DFT results

Q: What does PW6B95-D3(BJ)//ωB97X-D3(BJ) give for the gas-phase reaction HfCpCl3 + Si(O)(OSiH3)2 → Hf(OSi(OSiH3)2(cyclo[CHCHCHCHCH]))Cl3 (second reactant: a molecular model of a silanone, which is an Si=O; surface modeled: silica) (remark: not checked against measurements; the new group bends back onto the metal, which a surface may not allow)?
A: The ΔrH(298 K) is -219.5 kJ mol⁻¹.

Q: What does rev-vdW-DF2//PBE0-D3(BJ) give for the gas-phase reaction Al(acac)(CH3)2 → Al(CH3)2 + acac (acac: acetylacetonate) (remark: not checked against measurements)?
A: The ΔrH(298 K) is 550.0 kJ mol⁻¹.

Q: What does ωB97M-V//PBE0-D3(BJ) give for the gas-phase reaction BBr3 + NH3 → BBr2(NH2) + HBr (remark: not checked against measurements)?
A: The ΔH_rxn at 298 K is -69.5 kJ mol⁻¹, the reaction Gibbs free energy at 298 K and 1 bar is -69 kJ mol⁻¹, the reaction Gibbs free energy at 500 K and 1 bar is -70 kJ mol⁻¹ and the reaction Gibbs free energy at 700 K and 1 bar is -70 kJ mol⁻¹.

Task: estimate the rev-vdW-DF2//PBE0-D3(BJ) result for the gas-phase reaction Pt(CH3)3Cp → Pt(cyclo[CCHCHCHCH])(CH3)2 + CH4 (remark: not checked against measurements).
Answer: ΔrH(298 K) 129.8 kJ mol⁻¹

Task: estimate the r2SCAN-D4//ωB97X-D3(BJ) result for the homogeneous gas reaction in which Ti(CH₃)Cl₃ and Al(CH₃)₃ swap ligands to yield Ti(CH₃)₂Cl₂ and Al(CH₃)₂Cl (remark: not checked against measurements).
Answer: ΔrH(298 K) 7.2 kJ mol⁻¹

Q: What does PBE0-D3(BJ) give for the gas-phase reaction AsH2(tBu) → AsH3 + Me2C=CH2 (remark: not checked against measurements)?
A: The ΔH_rxn at 298 K is 88.7 kJ mol⁻¹ and the entropy of reaction at 298 K and 1 bar is 158 J/(mol K).

Q: What does CCSD(T)//PBE0-D3(BJ) give for the gas-phase reaction Te(OEt)2 + NH3 → Te(NH2)(OEt) + EtOH (remark: not checked against measurements)?
A: The ΔH_rxn at 298 K is 11.0 kJ mol⁻¹.

Task: estimate the rev-vdW-DF2//PBE0-D3(BJ) result for the gas-phase reaction Al(N(CH3)2)2(iPr-amd) → Al(CH3CH(CH3)NC(CH3)NCHCH3)(N(CH3)2)2 + CH3 (iPr-amd: N,N'-diisopropylacetamidinate) (remark: not checked against measurements).
Answer: ΔrH(298 K) 301.3 kJ mol⁻¹